{"formula": "diamond cubic elemental silicon", "case": "substitutional Pt neighboring substitutional In, charge 0, spin 1/2, about Cs symmetry, nucleus: Si with 4 Si at 2.34 to 2.36 Å, 6.13 Å from the atom with the most spin, mean of 2 alike", "xc": "hybrid DFT (HSE06)", "remark": "the isotropic part lacks core polarization", "²⁹Si principal hyperfine coupling constant (smallest in magnitude) [MHz]": -15.8, "²⁹Si hyperfine parameter A_2 (principal values ordered by magnitude) [MHz]": -16.6, "largest-magnitude principal value of the ²⁹Si hyperfine tensor [MHz]": -31.0}
{"formula": "4H-carborundum", "sg": "P6₃mc", "case": "Ti substitutional on Si neighboring a S substitutional on C, 4H polytype, charge +1, spin 1/2, on the quasi-cubic site of C and the quasi-cubic site of Si, about Cs symmetry, nucleus: Si with 3 C at 1.84 to 1.85 Å and 1 S at 2.17 Å, 3.78 Å from the atom with the most spin, mean of 2 alike", "xc": "hybrid DFT (HSE06)", "remark": "not fully relaxed; the isotropic part lacks core polarization", "²⁹Si principal hyperfine coupling constant (smallest in magnitude) [MHz]": -13.2, "²⁹Si hyperfine parameter A_2 (principal values ordered by magnitude) [MHz]": -13.4, "largest-magnitude principal value of the ²⁹Si hyperfine tensor [MHz]": -17.3}